{"compound": "bixbyite diindium trioxide", "space_group": "Ia-3, no. 206", "system": "complex of carbon on the oxygen site and titanium on the indium site (CO–TiIn), charge +2, C1 symmetry, local vibrational mode: the 2nd highest of 2, mainly a stretch of Ti-C", "method": "r2SCAN", "remark": "its lab check passed, but had no case like this", "wave number within the harmonic approximation [1/cm]": 696, "harmonic LVM frequency (defect carbon as ¹³C instead of ¹²C) [1/cm]": 677, "harmonic frequency with ⁴⁶Ti substituted for ⁴⁸Ti on one Ti atom 2.00 Å from the defect's C [1/cm]": 699}
{"compound": "O migration along the Σ5 (310)[001] symmetric tilt grain boundary in fcc Au", "method": "PBEsol", "remark": "the same calculation in r2SCAN missed its lab check", "energy change on segregation from the lowest-energy site in bulk Au (negative if energetically favourable) [eV]": -0.76}
{"compound": "W monomer on Ta(110) with a quarter of the first-layer atoms replaced by Ag", "method": "transition-state theory on r2SCAN+rVV10", "remark": "not checked against measurements; the added element's arrangement is assumed", "rate constant k_hop(25 °C) per path, easiest direction [s⁻¹]": 2.7e-11, "rate constant k_hop(100 °C) per path, easiest direction [s⁻¹]": 1.2e-06, "rate constant k_hop(250 °C) per path, easiest direction [s⁻¹]": 0.22, "rate constant k_hop(400 °C) per path, easiest direction [s⁻¹]": 190}
{"compound": "c-C(CH2CH3)CH2CH2CH2CH/Ir(100)", "method": "rev-vdW-DF2", "shortest C–Ir bond length between adsorbate and surface [Å]": 2.14, "longest carbon-carbon bond length in the adsorbate [Å]": 1.54, "C–H bond length in the adsorbate [Å]": 1.15}
{"compound": "a single Mn adatom on monolayer 1T-ZrS2", "method": "rev-vdW-DF2", "remark": "the same calculation in r2SCAN+rVV10 missed its lab check on barriers; a closer site of lower spin may have been missed", "adatom migration barrier for hopping in the most favourable direction [eV]": 0.745}
{"compound": "Si(110) surface with all other sites capped by H", "system": "band of the symmetric C-H stretch of CH3 bonded to Si (one mode per cell) at the reacting site after the step SiH3CH3(g) → SiH2CH3* + H* (at two bonded surface atoms (bare Ge and bare Ge)), lateral cell size 1.3 nm²", "method": "PBEsol", "remark": "the product may have lower forms", "⟨d⟩ of the stretching bonds [Å]": 1.103}
{"compound": "β-Si3N4(0001) terminated with 6.0 NH2 and 6.0 NH groups per nm²", "system": "reaction N-Zr(NMe2)3* + NH3 + NH3 → N-Zr(NH2)(NMe2)2* + HNMe2 + NH3 (co-reactant's ligand exchange; following N-H* + Zr(NMe2)4 → N-Zr(NMe2)3* + HNMe2; the grafted Zr is bonded to one NH and one NH2 of the surface), periodic cell with a 1.50 nm² cross section", "method": "transition-state theory on RPBE//r2SCAN+rVV10", "remark": "r2SCAN+rVV10 missed its lab check on barriers", "common logarithm of the rate coefficient in s⁻¹ for reaction from the adsorbed state at T = 100 °C": -1.1}
{"compound": "amorphous In-Ga-Zn oxide (In:Ga:Zn = 3:2:1)", "system": "14 O atoms (those within 4 Å of the defect) at an O vacancy holding one H (charge -1; as H on metal; the missing O was bonded to 2 In, 1 Ga and 1 Zn; nearest metals Ga at 2.1 Å, In at 2.1 Å, Zn at 2.5 Å, In at 2.5 Å and In at 3.6 Å)", "method": "r2SCAN", "remark": "not checked against measurements; a learned potential made the glass; metals trap two of the electrons, and in HSE06 such forms are almost never as stable as charge +1; includes a lasting rearrangement of the glass; without the cell's charged background, about 0.2 eV higher per unit of positive charge", "mean initial-state chemical shift in O 1s binding energy with respect to the same sites in the defect-free host [eV]": -0.17}